First-principles data

Calculations on the reaction Si-CH3 + H2O → Si-OH + CH4 of one molecule with one Si-CH3 bond in hydrogenated amorphous silicon carbonitride (SiCN:H) with 39% H (modelled as Si36N22C28H54) (at one 1.86 Å bond picked for a low transition state, with the attacked Si bonded to 3 N and 1 C, and the leaving C to 3 H and 1 Si at angles of 109°, 112° and 113° to the bond, with the molecule beside it, before it reacts) with r²SCAN+rVV10 (remark: the glass is a bond-switching model) yield a Si–C distance for the scissile bond (attacked to departing atom) of 1.87 Å, a Si–O distance (attacked atom to the molecule's O) of 4.82 Å, an internuclear distance r from the transferred H to the O of the attacking molecule of 0.97 Å and a distance between the leaving-group carbon and the transferring hydrogen of 2.94 Å.